crystal  system  method  remark  net spin moment of the cell [μB]  largest spin moment on one atom [μB]
Bi₂Sb₂S₃Te₃  Sn-on-Bi substitution in a sheet, substituted fraction x = 1/4  DFT-LDA  doubtful  0.396  0.062
γ-tin(II) fluoride  In-on-Sn substitution, 25% In doping  WC  -  1  0.292